We ran r2SCAN on N_O + H near the interface of amorphous Al2O3 on amorphous InGaZnO4 (2.5 Å deep in a-InGaZnO4, measured from interface 1) (remark: one site in one model; includes a wider rearrangement of the stack; the passivant doesn't stay bonded at the defect; an unsure charge correction; not checked against measurements) and found that its Eb (positive if bound) vs. interstitial H 4.7 Å into amorphous InGaZnO4, EF at the valence band maximum of amorphous InGaZnO4 is -0.43 eV and its Eb (positive if bound) vs. interstitial H 4.7 Å into amorphous InGaZnO4, EF at mid-gap of amorphous InGaZnO4 is -0.43 eV.